DFT results

| Compound | Case | Theory | Remark | Rh-P bond length in the transition state (breaking bond) [Å] | Imaginary frequency of the transition state (magnitude, rigid slab) [cm^-1] | q_Bader(ads) at the TS [e] | Zero-point vibrational energy correction to the forward reaction barrier [eV] |
|---|---|---|---|---|---|---|---|
| breakdown of RhCl(PF3)2* into RhCl(PF3)* and PF3* on an Rh(111) surface carrying a preadsorbed O layer of 5.1 atoms per nm² | surface cell area 1.57 nm² | rev-vdW-DF2 | the barrier may be too high, as the path starts above the reactants' lowest state | 3.11 | 88 | -0.04 | -0.02 |